{"compound": "O vacancy near the interface of monoclinic HfO2(001) on amorphous SiO2", "system": "6.2 Å into the amorphous SiO2 from interface 2, at a site bonded to 2 Si, Fermi level at the VBM of monoclinic HfO2, against O2 molecules", "method": "DFT-HSE06", "remark": "one site in one model; includes a wider rearrangement of the stack; not checked against measurements", "formation energy (charge +1) [eV]": 3.38}